Crystal	Symmetry	Theory	Result
Cu3FeGaRh3O9	P3m1	r2SCAN+U+rVV10	energy gain of the lowest magnetic state found (collinear or noncollinear) over the trial's own order 27.4 meV per magnetic atom; energy gain of noncollinear order at fixed geometry 26.7 meV per magnetic atom; angle between the closest noncollinear magnetic moments 120 °; E(lowest collinear) − E(noncollinear) 22.6 meV per magnetic atom; energy lowering from the most stable planar or collinear to a non-coplanar spin structure 0.0 meV per magnetic atom; net magnetization μ₀M with unconstrained spin directions 0.00 T
MnPdF6	R-3	r2SCAN+U	energy gain of the lowest magnetic state found (collinear or noncollinear) over the trial's own order 0.0 meV per magnetic atom; energy gain of noncollinear order at fixed geometry 0.5 meV per magnetic atom; E(lowest collinear) − E(noncollinear) 0.0 meV per magnetic atom; energy lowering from the most stable planar or collinear to a non-coplanar spin structure 0.0 meV per magnetic atom; EFM − E_min (minimum over collinear and non-collinear orders) 1 meV per magnetic atom; net magnetization μ₀M with unconstrained spin directions 0.00 T
Mg8Fe2O11	P-3m1	DFT-r2SCAN	energy gain of the lowest magnetic state found (collinear or noncollinear) over the trial's own order 31.1 meV per magnetic atom; energy gain of noncollinear order at fixed geometry 39.3 meV per magnetic atom; angle between the closest noncollinear magnetic moments 120 °; E(lowest collinear) − E(noncollinear) 31.1 meV per magnetic atom; energy lowering from the most stable planar or collinear to a non-coplanar spin structure 0.0 meV per magnetic atom; EFM − E_min (minimum over collinear and non-collinear orders) 387 meV per magnetic atom
Fe7O8	P-1	r2SCAN+U	energy gain of the lowest magnetic state found (collinear or noncollinear) over the trial's own order 1.5 meV per magnetic atom; energy gain of noncollinear order at fixed geometry 0.0 meV per magnetic atom; E(lowest collinear) − E(noncollinear) 0.0 meV per magnetic atom; energy lowering from the most stable planar or collinear to a non-coplanar spin structure 0.0 meV per magnetic atom; EFM − E_min (minimum over collinear and non-collinear orders) 43 meV per magnetic atom; net magnetization μ₀M with unconstrained spin directions 0.00 T